Na2 O3 Se1 in P21/c, no. 14 by r²SCAN → compression modulus 38 GPa
keatite (SiO2) in P43212 by r²SCAN → ρ 2.44 g/cc; vs experiment: SiO2 (amorphous): density = 2.27 g/cm³ (300 K)
O6 Pt1 Sb1 Sr1 in P312, no. 149 by r²SCAN → average Sr Bader charge 1.71 e, average Pt Bader charge 1.81 e, average Sb Bader charge 3.00 e, average O Bader charge -1.09 e
C12H13N3O4 in Cc, no. 9 by r2SCAN+rVV10 → m_e* 21.00 m₀